crystal, symmetry, method, result
β-rhenium tetrachloride, -, r2SCAN+rVV10, "electrons per atom (filled shells, Re 5d) 5.1; band centre from the valence band top (filled shells, Re 5d) -3.42 eV; electrons per atom (filled shells, Cl 3p) 5.3; band centre from the valence band top (filled shells, Cl 3p) -3.20 eV"
CuSn2S4, Fd-3m, r²SCAN, states at the Fermi level per eV per atom of its element (Cu 3d) 0.14; states at the Fermi level per eV per atom of its element (Sn 5s) 0.48; states at the Fermi level per eV per atom of its element (Sn 5p) 0.029; states at the Fermi level per eV per atom of its element (S 3p) 0.37
K2PuSnTe4, P2/m, r2SCAN+rVV10, states at Fermi level with spin-orbit coupling 0.41 per eV per atom
vanadium oxytrifluoride, P2_1/c, r2SCAN+rVV10, mean Bader basin volume (V) 6.5 Å³; mean Bader basin volume (O) 15.9 Å³; mean Bader basin volume (F) 13.8 Å³
Pd8Ga, I4/mmm, r²SCAN, volume 15 Å³ per atom
PtAuAl2, P4mm, r²SCAN, unscreened plasma energy of free electrons 6.01 eV; least unscreened plasma energy over polarisations 5.72 eV; lowest plasmon 18.96 eV; interband onset 0.39 eV; plasmonic quality −ε1/ε2 at 633 nm 0.06; sunlight absorbed by an opaque piece 44 %
Y2CoAl3, P6_3/mmc, r²SCAN, shear modulus 60.2 GPa; Young's modulus 147 GPa; Poisson ratio 0.22; density 4.66 g/cm³; hydrostatic bulk modulus 86.9 GPa; universal anisotropy index 0.02
WRu5, P-62m, r²SCAN, formation energy 0.0 eV per atom
Y4Ru3Rh, P4/mmm, r²SCAN, bulk modulus 119 GPa
Mo2Be3B2, C2/m, r²SCAN, calculated band gap 0.0 eV
AgNpSbS4, Imma, r2SCAN+rVV10, mean electron effective mass 12.00 electron masses
cobalt hydroxide fluoride, R3m, r2SCAN+U+rVV10, mean Bader basin volume (Co) 9.7 Å³; mean Bader basin volume (O) 14.6 Å³; mean Bader basin volume (H) 1.8 Å³; mean Bader basin volume (F) 14.5 Å³
Na3Pa3UN8, R-3m, r²SCAN, hole mass (in the ab plane) 1.0 m_e; hole mass (along c) 8.5 m_e
VCoPt6, P4/mmm, r²SCAN, largest spin moment within a sphere 2.35 μB
Li2PrDyO2Se2, P4mm, r2SCAN shifted to the HSE06 gap, refractive index at long wavelengths 2.25; electronic permittivity 5.06; refractive index at 589 nm 2.34; birefringence at long wavelengths 0.090; birefringence at 589 nm 0.104; Abbe number 19
Nb3Cr8Al, R3m, r²SCAN, plasma frequency 3.26 eV; rms Fermi velocity 3.18 ×10⁵ m/s; resistivity times mean free path 16.1 ×10⁻¹⁶ Ω m²; lowest plasma frequency 2.87 eV; highest plasma frequency 3.44 eV; resistivity times mean free path along best axis 14.3 ×10⁻¹⁶ Ω m²